Simulation summary

We ran RPBE//r2SCAN+rVV10 on the reaction OH(surface) + 1/2 Cl2(g) → Cl(surface) + 1/2 O2(g) + 1/2 H2(g) on rearranged form of amorphous SiO2 with OH, after replacing 2.8 OH per nm² by Cl (1.45 nm² cell) (remark: not checked against measurements; a rebuilt layer, which a real surface needn't reach; one patch of a glass that a learned potential made) and found that its cumulative average reaction energy up to this coverage, starting from zero is 1.62 eV.

We ran rev-vdW-DF2//r2SCAN+rVV10 on the reaction O(surface) + F2(g) → 2 F(surface) + 1/2 O2(g) on reorganized amorphous HfO$_{2}$ surface with F after removal of 5.0 O/nm² and addition of 2 F in place of each (1.20 nm² cell) (remark: not checked against measurements; a rebuilt layer, which a real surface needn't reach; one patch of a glass that a learned potential made) and found that its cumulative average reaction energy up to this coverage, starting from zero is -4.33 eV.

We ran rev-vdW-DF2//r2SCAN+rVV10 on the reaction 1/2 Cl2(g) → Cl(surface) on initially unpassivated, dimerized germanium (100) in the buckled p(2×2) structure, after adsorbing 6.3 chlorine atoms per nm² (1.28 nm² cell) (remark: r2SCAN+rVV10 missed its lab check on metals) and found that its cumulative average reaction energy up to this coverage, starting from zero is -1.96 eV and its ΔE$_{r}$ averaged over the coverage interval starting at 4.7 nm⁻² and ending at this coverage is -1.90 eV.

When the reaction 1/2 F2(g) → F(surface) on initially clean GaN(10-10) after adsorption of 6.1 F atoms per nm² (0.99 nm² cell) is calculated with rev-vdW-DF2//r2SCAN+rVV10 (remark: not checked against measurements; a rebuilt layer, which a real surface needn't reach), the cumulative average reaction energy up to this coverage, starting from zero is -3.13 eV and the ΔE$_{r}$ averaged over the coverage interval starting at 2.0 nm⁻² and ending at this coverage is -3.35 eV.

We ran r2SCAN+rVV10 on the reaction HBr(g) → Br(surface) + 1/2 H2(g) on initially bare Mo(110), after adsorbing 7.2 Br per nm² (0.84 nm² cell) (remark: this method missed its lab check) and found that its cumulative average reaction energy up to this coverage, starting from zero is -2.35 eV.

When the reaction N(surface) + 3/2 F2(g) → 3 F(surface) + 1/2 N2(g) on rearranged, initially bare β-Si$_{3}$N$_{4}$(0001) with 2.0 N/nm² each replaced by 3 F (1.50 nm² cell) is calculated with HSE06//r2SCAN+rVV10 (remark: not checked against measurements; a rebuilt layer, which a real surface needn't reach; its edge-sharing tetrahedra may be unusually reactive), the cumulative average reaction energy up to this coverage, starting from zero is -16.62 eV.

We ran RPBE//r2SCAN+rVV10 on the reaction OH(surface) + HF(g) → F(surface) + H2O(g) on rearranged form of amorphous InGaZnO4 with OH, after replacing 5.2 OH per nm² by F (1.16 nm² cell) (remark: not checked against measurements; one patch of a glass that a learned potential made) and found that its cumulative average reaction energy up to this coverage, starting from zero is -0.27 eV and its ΔE$_{r}$ averaged over the coverage interval starting at 3.4 nm⁻² and ending at this coverage is -0.13 eV.

When the reaction HF(g) → F(surface) + 1/2 H2(g) on F-covered Ru(0001) at a coverage of 4.0 F atoms/nm², starting from the clean surface (0.76 nm² cell) is calculated with rev-vdW-DF2//r2SCAN+rVV10 (remark: r2SCAN+rVV10 missed its lab check), the cumulative average reaction energy up to this coverage, starting from zero is -0.38 eV.

When the reaction 1/2 Cl2(g) → Cl(surface) on initially clean TiN(100) after adsorption of 16.8 Cl atoms per nm² (0.71 nm² cell) is calculated with rev-vdW-DF2//r2SCAN+rVV10 (remark: not checked against measurements; a rebuilt layer, which a real surface needn't reach; the slab may be too thin), the cumulative average reaction energy up to this coverage, starting from zero is -1.53 eV and the ΔE$_{r}$ averaged over the coverage interval starting at 11.2 nm⁻² and ending at this coverage is -1.00 eV.

When the reaction O(surface) + F2(g) → 2 F(surface) + 1/2 O2(g) on fluorinated α-Al$_{2}$O$_{3}$(0001) surface bearing 15.3 bridging F/nm², after 0.7 O/nm² were each substituted by 2 F (1.37 nm² cell) is calculated with rev-vdW-DF2//r2SCAN+rVV10 (remark: not checked against measurements; a rebuilt layer, which a real surface needn't reach), the cumulative average reaction energy up to this coverage, starting from zero is -3.15 eV.

When the reaction OH(surface) + HCl(g) → Cl(surface) + H2O(g) on AlN(10-10), with one OH on each top Al and one H on each top N, after replacing 1.1 OH per nm² by Cl (0.93 nm² cell) is calculated with r2SCAN+rVV10 (remark: not checked against measurements; the starting surface has a lower form), the cumulative average reaction energy up to this coverage, starting from zero is -0.19 eV.

We ran rev-vdW-DF2//r2SCAN+rVV10 on the reaction Br(g) → Br(surface) on initially unpassivated, dimerized silicon (100) in the buckled p(2×2) structure, after adsorbing 8.5 bromine atoms per nm² (1.18 nm² cell) (remark: r2SCAN+rVV10 missed its lab check on metals; a rebuilt layer, which a real surface needn't reach) and found that its cumulative average reaction energy up to this coverage, starting from zero is -3.07 eV.

When the reaction 1/2 H2(g) → H(surface) on NiSi(010) (Pnma, b < a and b < c) with 21.3 H atoms per nm² adsorbed on the clean surface (1.13 nm² cell) is calculated with rev-vdW-DF2//r2SCAN+rVV10 (remark: not checked against measurements; a rebuilt layer, which a real surface needn't reach; the starting surface has a lower form), the cumulative average reaction energy up to this coverage, starting from zero is -0.16 eV and the ΔE$_{r}$ averaged over the coverage interval starting at 14.2 nm⁻² and ending at this coverage is 0.06 eV.

When the reaction 1/2 O2(g) → O(surface) on initially bare NiAl(110), after adsorbing 8.7 O per nm² (0.92 nm² cell) is calculated with RPBE//r2SCAN+rVV10 (remark: r2SCAN+rVV10 missed its lab check; a rebuilt layer, which a real surface needn't reach; r2SCAN+rVV10's magnetism here may be an artefact), the cumulative average reaction energy up to this coverage, starting from zero is -3.19 eV and the ΔE$_{r}$ averaged over the coverage interval starting at 4.3 nm⁻² and ending at this coverage is -3.41 eV.

When the reaction HCl(g) → Cl(surface) + 1/2 H2(g) on Cl-covered W(110) at a coverage of 3.5 Cl atoms/nm², starting from the clean surface (0.85 nm² cell) is calculated with rev-vdW-DF2//r2SCAN+rVV10 (remark: r2SCAN+rVV10 missed its lab check), the cumulative average reaction energy up to this coverage, starting from zero is -1.97 eV.

We ran RPBE//r2SCAN+rVV10 on the reaction O(g) → O(surface) on O-covered Al(110) at a coverage of 13.3 O atoms/nm², starting from the clean surface (0.90 nm² cell) (remark: r2SCAN+rVV10 missed its lab check; a rebuilt layer, which a real surface needn't reach) and found that its cumulative average reaction energy up to this coverage, starting from zero is -7.15 eV.